Simulation summary

gas-phase dissociative electron attachment e⁻ + As(tBu) → As⁻ + tBu
functional: PBE0-D3(BJ)//ωB97X-D3(BJ)
remark: not checked against measurements
0 K thermochemical threshold energy: 1.24 eV

electron-induced heterolytic cleavage ScBr2(NH2) → ScBr(NH2)⁺ + Br⁻ in the gas phase
functional: r2SCAN-D4//ωB97X-D3(BJ)
remark: not checked against measurements
0 K thermochemical threshold energy: 7.70 eV